First-principles data

Sr4Sn3O10 (I4/mmm) / PBEsol / lowest optical phonon at the zone centre (negative if imaginary): 53.44 cm⁻¹
Tl2TaSCl5 (I4mm) / PET-MAD-S 1.6 (machine-learned potential) / lowest optical phonon at the zone centre (negative if imaginary): -47.62 cm⁻¹
LiMgLa2Ru2Si4 (C222) / PET-OMat-S (machine-learned potential) / lowest optical phonon at the zone centre (negative if imaginary): 84.14 cm⁻¹
SrN6 (P2_1/m) / PBEsol / lowest optical phonon at the zone centre (negative if imaginary): 60.66 cm⁻¹ / mean electronic relative permittivity: 3.138 / long-wavelength refractive index (mean over directions): 1.772
CaInAlF6 (P312) / PET-MAD-S 1.6 (machine-learned potential) / lowest optical phonon at the zone centre (negative if imaginary): 35.58 cm⁻¹
CClN (Pmmn), 3 GPa / HSE06+D3 / lowest optical phonon at the zone centre (negative if imaginary): 87.45 cm⁻¹
Ga5Al2P5Sb2 (R3m) / MACE-MPA-0 (machine-learned potential) / lowest optical phonon at the zone centre (negative if imaginary): 33.40 cm⁻¹
tetragonal BaTiO3 (P4mm), -2.4% uniaxial strain along [110] / PBEsol / lowest optical phonon at the zone centre (negative if imaginary): 92.01 cm⁻¹ / mean electronic relative permittivity: 6.149 / long-wavelength refractive index (mean over directions): 2.480; vs observed: unstrained BaTiO3 (P4mm): electronic permittivity = 5.4; unstrained BaTiO3 (perovskite, P4mm): refractive index = 2.4
Mg2Pd (Fm-3m) / PBEsol / lowest optical phonon at the zone centre (negative if imaginary): 195.9 cm⁻¹
Sn4SSe2Te (P4/mmm) / r²SCAN / lowest optical phonon at the zone centre (negative if imaginary): -107.8 cm⁻¹
VNi2 (I4/mmm) / HSE06 / lowest optical phonon at the zone centre (negative if imaginary): 207.3 cm⁻¹
ordered Ge0.875Si0.125 (P-4m2), -1% uniaxial strain parallel to [100] / r²SCAN / lowest optical phonon at the zone centre (negative if imaginary): 75.61 cm⁻¹
MoCoSi (F-43m) / r²SCAN / lowest optical phonon at the zone centre (negative if imaginary): 263.4 cm⁻¹
NiAg4 (Immm) / PBEsol / lowest optical phonon at the zone centre (negative if imaginary): 68.35 cm⁻¹
MgZnSeTe (R3m) / PBEsol / lowest optical phonon at the zone centre (negative if imaginary): 40.16 cm⁻¹
RbPbRhF6 (F-43m) / PET-MAD-S 1.6 (machine-learned potential) / lowest optical phonon at the zone centre (negative if imaginary): -109.5 cm⁻¹